Calculated properties

1. zinc-blende CdS (space group F-43m), interstitial Mo: DD-RSH-CAM distance from the Mo atom to its nearest neighbour, S (charge +4) 2.30 Å, distance from the Mo atom to its nearest neighbour, S (charge +3) 2.62 Å, distance from the Mo atom to its nearest neighbour, S (charge +2) 2.60 Å, distance from the Mo atom to its nearest neighbour, S (charge +1) 2.50 Å
2. Mo adatom on freestanding monolayer 1T-PtS2: HSE06 (remark: the same atoms are lower as another defect; such sites, shapes and spins missed their lab check) distance from the Mo atom to its nearest neighbour, S (charge +2) 2.43 Å, height of the Mo atom above the sheet's outer atomic plane (charge +2) 1.57 Å, Bader charge of the Mo atom (charge +2) 1.19 e, net spin moment (charge +1) 5 μB, distance from the Mo atom to its nearest neighbour, S (charge +1) 2.59 Å, height of the Mo atom above the sheet's outer atomic plane (charge +1) 1.64 Å